{"formula": "Mg2Sc7InTiTe14Se2", "sg": "R3m", "case": "interstitial Cu", "xc": "r2SCAN", "change of the cell's net moment with one Cu atom added [μB]": 0.94}
{"formula": "Cs2CuV2O8", "sg": "P2_1", "xc": "r2SCAN+U", "formation energy [eV/atom]": -1.88}
{"formula": "Heusler Ni2ZnGe (110)", "case": "no spin", "xc": "r2SCAN", "surface energy [J/m2]": 1.14}
{"formula": "Bi12In19IrO48", "sg": "P-1", "xc": "r2SCANh", "computed least direct gap [eV]": 2.24, "computed band gap with spin-orbit coupling [eV]": 1.88, "energy above competing phases [meV/atom]": 106}
{"formula": "NiAs-type PtSn", "sg": "P63/mmc", "case": "(20-21) surface", "xc": "r2SCAN", "surface energy [J/m2]": 1.18}
{"formula": "HfWC2", "sg": "R3m", "xc": "r2SCAN", "shear modulus [GPa]": 225, "Young's modulus [GPa]": 546}
{"formula": "Zr3N4", "sg": "R-3m", "xc": "r2SCAN", "net magnetic moment [μB/atom]": 0.00}
{"formula": "Zr5TaNi6", "sg": "Amm2", "xc": "r2SCAN", "spin polarisation of the current, negative for the minority spin [%]": 0.00, "lowest plasma frequency of any direction [eV]": 2.58, "highest plasma frequency of any direction [eV]": 3.12, "resistivity times mean free path [10⁻¹⁶ Ω m²]": 19.9, "resistivity times mean free path, along the best axis [10⁻¹⁶ Ω m²]": 16.2, "resistivity times mean free path, along the worst axis [10⁻¹⁶ Ω m²]": 25.6}
{"formula": "Sr7Al2Se9", "sg": "P312", "case": "neutral Se vacancy, Se-rich", "xc": "r2SCAN+rVV10", "formation energy [eV]": 4.17}
{"formula": "Ba2Cu2ThSe5", "sg": "C2/m", "xc": "HSE06", "computed band gap [eV]": 1.57}
{"formula": "KBa6SrBi3Te3", "sg": "R3", "case": "(02-21) surface", "xc": "r2SCAN+rVV10", "surface energy [J/m2]": 0.56}
{"formula": "TaNb4S4 (110)", "sg": "I4/m", "xc": "r2SCAN", "work function [eV]": 3.48}
{"formula": "Er2RhSi3", "sg": "P63/mmc", "case": "neutral Er vacancy, Er-rich", "xc": "r2SCAN+rVV10", "formation energy [eV]": 4.75}
{"formula": "CdTeI6", "sg": "R-3", "xc": "r2SCAN+rVV10", "density [g/cm³]": 5.41, "energy above competing phases [meV/atom]": 71, "cohesive energy [eV/atom]": 1.85}
{"formula": "Ir9Zn5GaSi3", "sg": "Amm2", "xc": "r2SCAN", "formation energy [eV/atom]": -0.45}
{"formula": "BiScO4", "sg": "P4/m", "xc": "r2SCAN", "bulk modulus [GPa]": 84}